Calculated properties

## 3C-SiC:Al (F-43m, [Al] = 1.5×10²¹ cm⁻³, 3.12% of C sites), periodically repeated neutral dopants, lattice constants fixed at the undoped r2SCAN values, no SOC
HSE06 on r2SCAN geometries results
remark: not checked against measurements; the valence band edge is ill-defined
calculated mean energy of the lowest minority-spin impurity band in the gap (above the valence band edge): 1.11 eV
calculated bottom of the lowest minority-spin impurity band in the gap (above the valence band edge): 1.10 eV
calculated top of the lowest minority-spin impurity band in the gap (above the valence band edge): 1.76 eV
lowest in-gap impurity-band occupancy (minority spin): 100 %
share on Al of the lowest minority-spin impurity band in the gap: 22 %
projected weight on the aluminum dopant's neighbours of the lowest minority-spin impurity band in the band gap: 34 %